compound; symmetry; system; functional; remark; result
BeAl7Ta16O48; Amm2, no. 38; -; DFT (r2SCAN); -; formation enthalpy -3.05 eV per atom
Mn4Rh3Te4; Pmm2, no. 25; -; DFT (r2SCAN); the magnetic order is undecided; "largest site-resolved magnetic moment 4.20 μB; saturation magnetization 0.45 T; magnitude of the spin polarisation of the Fermi-level density of states 4 %; energy change from FM to the most stable non-FM ordering -106 meV per magnetic atom"
NiTeO3; Pbca, no. 61; neutral O monovacancy, O-rich growth conditions; r2SCAN+U; -; E_f 3.11 eV
Ba5La3Sb6; P1, no. 1; -; r2SCAN+rVV10; the magnetic order is undecided; magnetization M 0.03 Bohr magnetons per atom
Si9Se2; P-4m2, no. 115; -; r2SCAN+rVV10; -; formation enthalpy -0.09 eV per atom
LiZnGaAs2(112); P-4m2, no. 115; -; r2SCAN+rVV10; -; surface energy 0.69 J m⁻²
BiTe2; C2/m, no. 12; -; r2SCAN+D4; -; volume per atom 35.6 Å^3/atom
W2Re2O13(001); C2, no. 5; -; r2SCAN+U+rVV10; -; "semi-local DFT ionization potential (IP) 8.84 eV; electron affinity (semilocal DFT) 5.88 eV"
RbReO4(210); Pnma, no. 62; -; r2SCAN+rVV10; -; surface energy 0.24 J m⁻²
W4Mo(112); I4/mmm, no. 139; -; DFT (r2SCAN); -; work function 4.36 eV
Bi2Sb3Te5; Pm, no. 6; -; r2SCAN+U+rVV10; -; bulk modulus 36 GPa
Sn3Se2S; Pnma; -; r2SCAN+rVV10; -; "hydrogenic donor ionization energy E_D 4.8 meV; hydrogenic donor radius 50.0 Å; total (electronic + ionic) dielectric constant ε_0 for screening of a point charge 29.5"